Q: What does HSE06 ΔSCF on r²SCAN+rVV10 geometries give for a C atom (in CH3; bonded to 3 H, and to C of the surface) of reacted InMe3 (split into C2H6In (on O) and C2H6 (with CH3 from the slab, with no bond to the surface)) on α-cristobalite SiO2(101) slab carrying 4.9 OCH3 per nm² of surface (adsorbed at a surface density of 0.61 × 10¹⁴ per cm²) (remark: not checked against measurements; other products may be lower)?
A: The C 1s core-electron binding energy shift (ΔCEBE) from C attached to 3 H and one In in gaseous Me3In is 0.31 eV.